Computed values

Cu4GeSi3Y3 (space group #44) | DFT (r2SCAN) | V/N 16.9 A^3/atom
AgSc4Zn (space group #123), aluminum dopant on a zinc site (Al_{Zn}), substitution level 1/4 | DFT (r2SCAN) | energy of substitution -0.18 eV